Computed values

With DFT-r2SCAN, we obtain for Cu_Pd in a-Pd₈₀Si₂₀ (mean over sites) (remark: not checked against measurements; a learned potential made the glass; some hops differ from the host atom's; sites were chosen for an easy hop of the host's atom) a solute–vacancy binding energy for an adjacent Pd vacancy (positive = attraction) of -0.08 eV.